Simulation summary

α-N4Si3, Zr at the Si position (ZrSi), at the 6c position, 4 × N at ⟨d⟩ = 1.74 Å / HSE / zero phonon line (hole capture at charge -1): 4.93 eV / relaxation energy (hole capture at charge -1): 0.86 eV / mean phonon energy (hole capture at charge -1): 88 meV / lower bound on the Huang Rhys factor (hole capture at charge -1): 9.7 / classical barrier to nonradiative capture (hole capture at charge -1): 4.84 eV / emission peak if radiative (hole capture at charge -1): 4.07 eV
ordered Hf0.5Zr0.5O2 in Cmmm, no. 65, N at the O position (NO), 4g site, 1 × Hf + 2 × Zr at avg. 2.10 Å / DD-RSH-CAM (remark: this method missed its lab check on levels) / zero phonon line (electron capture at charge 0): 3.69 eV / relaxation energy (electron capture at charge 0): 1.40 eV / mean phonon energy (electron capture at charge 0): 55 meV / lower bound on the Huang Rhys factor (electron capture at charge 0): 25.5 / classical barrier to nonradiative capture (electron capture at charge 0): 0.93 eV / emission peak if radiative (electron capture at charge 0): 2.29 eV
ordered Ga0.125Al0.875N in Cm, no. 8, Ti interstitial (Ti_i), alloy with an ordered atomic arrangement / HSE (remark: a lower state may be missing; this method missed its lab check on levels) / zero phonon line (electron capture at charge +3): 3.17 eV / relaxation energy (electron capture at charge +3): 1.03 eV / emission peak if radiative (electron capture at charge +3): 2.14 eV / emission width at 300 K (electron capture at charge +3): 0.70 eV
c-Si, substitutional Ba dopant (BaSi) / r2SCAN with HSE06 band edges (remark: not converged with the cell's size) / zero phonon line (electron capture at charge +1): 0.60 eV
zinc-blende InP in F-43m, no. 216, N interstitial (N_i) / r2SCAN+rVV10 with HSE06 band edges (remark: a lower state may be missing) / zero phonon line (electron capture at charge +1): 0.91 eV / relaxation energy (electron capture at charge +1): 0.38 eV / mean phonon energy (electron capture at charge +1): 28 meV / lower bound on the Huang Rhys factor (electron capture at charge +1): 13.6 / classical barrier to nonradiative capture (electron capture at charge +1): 0.18 eV / emission width at 300 K (electron capture at charge +1): 0.35 eV
Al2MgO4 spinel, Cu at the Al position (CuAl) / HSE (remark: this method missed its lab check on levels) / zero phonon line (electron capture at charge 0): 4.28 eV / relaxation energy (electron capture at charge 0): 1.28 eV / mean phonon energy (electron capture at charge 0): 78 meV / lower bound on the Huang Rhys factor (electron capture at charge 0): 16.5 / classical barrier to nonradiative capture (electron capture at charge 0): 1.75 eV / emission peak if radiative (electron capture at charge 0): 3.00 eV
ZnInGaO4 in R3m, interstitial As / r2SCAN with HSE06 band edges (remark: a lower state may be missing) / zero phonon line (hole capture at charge +1): 2.15 eV / relaxation energy (hole capture at charge +1): 0.88 eV / mean phonon energy (hole capture at charge +1): 53 meV / lower bound on the Huang Rhys factor (hole capture at charge +1): 16.6 / classical barrier to nonradiative capture (hole capture at charge +1): 0.46 eV / emission width at 300 K (hole capture at charge +1): 0.58 eV
ordered Ge0.25Si0.75 in P-4m2, no. 115, Mn at the Ge position (MnGe), alloy with an ordered atomic arrangement / DD-RSH-CAM (remark: this method missed its lab check on levels) / zero phonon line (hole capture at charge -1): 0.48 eV / relaxation energy (hole capture at charge -1): 0.09 eV / mean phonon energy (hole capture at charge -1): 32 meV / lower bound on the Huang Rhys factor (hole capture at charge -1): 3.0 / classical barrier to nonradiative capture (hole capture at charge -1): 0.39 eV / emission peak if radiative (hole capture at charge -1): 0.39 eV
Al7BN8 in Cm, Mo on B's site, an ordered alloy / r2SCAN with HSE06 band edges / zero phonon line (hole capture at charge 0): 3.45 eV / relaxation energy (hole capture at charge 0): 0.80 eV / mean phonon energy (hole capture at charge 0): 83 meV / lower bound on the Huang Rhys factor (hole capture at charge 0): 9.6 / classical barrier to nonradiative capture (hole capture at charge 0): 2.21 eV / emission width at 300 K (hole capture at charge 0): 0.63 eV
cubic BAs in F-43m, Cr on B's site / DD-RSH-CAM (remark: this method missed its lab check on levels) / zero phonon line (hole capture at charge -1): 1.22 eV / relaxation energy (hole capture at charge -1): 0.13 eV / mean phonon energy (hole capture at charge -1): 51 meV / lower bound on the Huang Rhys factor (hole capture at charge -1): 2.5 / classical barrier to nonradiative capture (hole capture at charge -1): 2.40 eV / emission peak if radiative (hole capture at charge -1): 1.10 eV
InAl7N8 in Cm, Fe on Al's site, an ordered alloy, on the 2a site with 4 N neighbours at a mean 1.91 Å / HSE (remark: this method missed its lab check on levels) / zero phonon line (hole capture at charge -1): 2.97 eV / relaxation energy (hole capture at charge -1): 0.69 eV / mean phonon energy (hole capture at charge -1): 82 meV / lower bound on the Huang Rhys factor (hole capture at charge -1): 8.4 / classical barrier to nonradiative capture (hole capture at charge -1): 1.89 eV / emission peak if radiative (hole capture at charge -1): 2.28 eV
rutile O2Sn in P4_2/mnm, no. 136, Li at the Sn position (LiSn) / DD-RSH-CAM / zero phonon line (hole capture at charge -2): 2.79 eV / relaxation energy (hole capture at charge -2): 1.30 eV / mean phonon energy (hole capture at charge -2): 55 meV / lower bound on the Huang Rhys factor (hole capture at charge -2): 23.5 / classical barrier to nonradiative capture (hole capture at charge -2): 0.43 eV / emission peak if radiative (hole capture at charge -2): 1.50 eV